First-principles data

PBE gives cubic Pd-Cd compound PdCd3 (#221) (at the lattice parameters of ZrCd3) a D(E) averaged from about 0.2 eV below to about 0.2 eV above E_F of 0.328 states/eV per atom, an average Fermi velocity of 11.67 10⁵ m/s, a G_Hill of 12.63 GPa, a Hill Young's modulus E_H of 34.25 GPa, an elastic stiffness constant C11 of 49.22 GPa and an elastic stiffness constant C12 of 34.77 GPa.
PBE gives orthorhombic Ir-Co compound IrCo3 (#25) a D(E) averaged from about 0.2 eV below to about 0.2 eV above E_F of 1.137 states/eV per atom, an average Fermi velocity of 2.688 10⁵ m/s, a spin polarisation of the electronic states near the Fermi level of -6.86 % and a max. atomic spin moment m_s of 1.753 μ_B.
As measured, unstrained MnZn3 (α) has an ordered moment of 2.5 μB (for Mn, neutron diffraction). PBEsol gives MnZn3 (Pm-3m) (on the lattice of MnNi3) a D(E) averaged from about 0.2 eV below to about 0.2 eV above E_F of 0.348 states/eV per atom, an average Fermi velocity of 4.360 10⁵ m/s, a spin polarisation of the electronic states near the Fermi level of 5.48 % and a max. atomic spin moment m_s of 1.518 μ_B.
PBE gives hexagonal zirconium cobalt boride ZrCo3B2 (#191) a D(E) averaged from about 0.2 eV below to about 0.2 eV above E_F of 0.521 states/eV per atom.
r2SCAN predicts that orthorhombic titanium vanadium germanide TiVGe2 (#25) has a D(E) averaged from about 0.2 eV below to about 0.2 eV above E_F of 0.607 states/eV per atom and an average Fermi velocity of 4.392 10⁵ m/s.
PBEsol gives Tl2MnCoBr6 (P-3m1) (+1.5% biaxial strain in the (0001) plane) a D(E) averaged from about 0.2 eV below to about 0.2 eV above E_F of 0.735 states/eV per atom, a spin polarisation of the electronic states near the Fermi level of -69.18 % and a max. atomic spin moment m_s of 4.325 μ_B.
PBEsol predicts that YScMn2O6 (P-3m1) has a D(E) averaged from about 0.2 eV below to about 0.2 eV above E_F of 0.135 states/eV per atom and a max. atomic spin moment m_s of 3.529 μ_B.
LDA gives orthorhombic scandium tantalum hydride ScTaH2 (#47) a D(E) averaged from about 0.2 eV below to about 0.2 eV above E_F of 0.401 states/eV per atom and an average Fermi velocity of 3.431 10⁵ m/s.